## CsCuAl2Te4 (Ama2)
DD-RSH-CAM with spin-orbit coupling results
calculated band gap Eg: 2.21 eV

## AlNbO4 (aluminium niobate) (I41md)
r2SCAN results
heat of formation: -3.05 eV atom⁻¹

## TlGaAl2S5 (Pna21), temperature: 300
r2SCAN results
LTC in the direction of easiest heat flow at 300 K from the phonon Boltzmann equation at the r2SCAN level: 0.60 W m-1 K-1
isotope-pure κph at T = 300 K, averaged over directions (BTE, r2SCAN): 0.48 W m-1 K-1
r2SCAN BTE 4ph share of heat-carrying phonon scattering at T = 300 K: 23.0 %
phonon MFP at 50% of cumulative κL at 300 K from the Boltzmann transport equation with r2SCAN: 1.3 nm
lattice thermal conductivity along the a axis at 300 K from the Boltzmann transport equation with r2SCAN: 0.36 W m-1 K-1
phonon thermal conductivity along b at 300 K from r²SCAN Boltzmann transport calculations: 0.45 W m-1 K-1

## Mg3VS4 (P4/mmm)
r2SCAN+rVV10 results
modulus of rigidity (G): 60 GPa
E: 147 GPa

## SrMg2Ga2N4 (P4/m)
r2SCANh results
calculated direct band gap: 2.89 eV
density: 4.81 g/cm³
signed distance to the hull of all other phases (positive above): -33 meV/atom
experimental value: SrMg2Ga2N4 (tetragonal, I4/m): density = 4.77 g/cm³ (173 K, calculated from X-ray cell)

## Ca3La6BiP2S6 (R-3), (2-1-16) surface
r2SCAN results
surface formation energy: 0.55 J m⁻²

## Ta6W (Cmmm)
r2SCAN results
bulk modulus B0: 214 GPa

## Pd2Ag3Zn (P4/mmm)
r2SCAN results
total magnetic moment per atom: 0.00 μ_B/atom

## Ba2Hg(BO3)2 (Pnnm), (111) surface
r2SCAN results
surface formation energy: 0.40 J m⁻²

## SrTa2O6 (strontium metatantalate) (Pnma)
r2SCAN results
modulus of rigidity (G): 82 GPa
E: 205 GPa

## Ba2MgTaO6 (Fm-3m)
r2SCAN results
modulus of rigidity (G): 68 GPa
E: 172 GPa

## Zn4BeO5 (I-4), bands: hse06, direction: fastest, kelvin: 600, field: 100, length: 50
ensemble Monte Carlo (on r2SCAN's valleys corrected by HSE06) results
electron drift velocity vd (E = 100 kV/cm, T = 600 K): 0.69 10⁷ cm/s
average carrier energy for electrons at 600 K under a 100 kV/cm applied field: 0.092 eV
electron ⟨v⟩ over the first 50 nm travelled at F = 100 kV/cm and T = 600 K: 0.66 10⁷ cm/s
Monte Carlo electron mobility along the field at 600 K: 78 cm2/V·s

## ZrTa2O7 (I-4m2)
r2SCAN results
total magnetic moment per atom: 0.00 μ_B/atom

## CaCu2Ga (Pnma)
r2SCAN results
total magnetic moment per atom: 0.00 μ_B/atom

## (100)-oriented MgCdZn2As4 surface (P21)
r2SCAN results
surface formation energy: 0.58 J m⁻²

## YBi7Au8O24 (Pm)
r2SCAN results
bulk modulus B0: 93 GPa